Calculated properties

When ordered Sn$_{0.25}$Si$_{0.75}$ [R-3m, rhombohedral] is calculated with DFT (PBEsol), the elastic stiffness coefficient c$_{44}$ is 39.44 GPa, the Poisson's ratio (Hill) is 0.254, the Vickers hardness (empirical model) is 6.662 GPa, the polycrystalline P-wave velocity is 6.084 km s⁻¹, the S-wave velocity of the polycrystalline material is 3.492 km s⁻¹ and the Debye temperature (elastic) is 404.4 K.
We ran DFT (r2SCAN) on Hf2NbN3 [I4/mmm] (+2.4% uniaxial strain along [001]) and found that its a-axis lattice constant is 3.153 Å, its lattice parameter c is 13.85 Å, its theoretical density is 11.86 g/cm³, its mean nearest-neighbor separation is 2.205 Å, its shortest N nearest-neighbour distance is 2.173 Å and its maximum first-shell bond length around nitrogen is 2.379 Å.
When ordered ZnGe$_{0.5}$Si$_{0.5}$N$_{2}$ [Pc, monoclinic] is calculated with PET-OMat-S (machine-learned potential), the modulus of rigidity (Hill average) is 104.9 GPa and the Young's modulus (Voigt–Reuss–Hill average) is 262.5 GPa.
We ran MEAM (force field) on Co$_{5}$Cu [P-3m1, trigonal] and found that its volume is 11.2 Å³ per atom.
When ZrWMo$_{2}$N$_{4}$ [P-3m1, trigonal] (+2.4% isotropic strain within the (0001) plane) is calculated with DFT (PBE), the lattice strain perpendicular to the (0001) planes is -1.256 %.
When Al3As2Sb [Imm2] is calculated with PET-MAD-S 1.6 (machine-learned potential), the compression modulus is 60 GPa.
We ran PET-OMAD-S (machine-learned potential) on SiMoN$_{2}$ [R-3m, rhombohedral] and found that its elastic stiffness coefficient c$_{44}$ is 213.4 GPa, its Poisson's ratio (Hill) is 0.207, its polycrystalline P-wave velocity is 9.265 km s⁻¹, its S-wave velocity of the polycrystalline material is 5.631 km s⁻¹ and its Debye temperature (elastic) is 897.8 K.
We ran PET-OMat-S (machine-learned potential) on CaMg$_{14}$Nb [P-6m2, hexagonal] (-1.6% isotropic strain within the (0001) plane) and found that its strain energy per atom is 3.449 meV/atom and its average in-plane stress (tensile positive) is -1.533 GPa.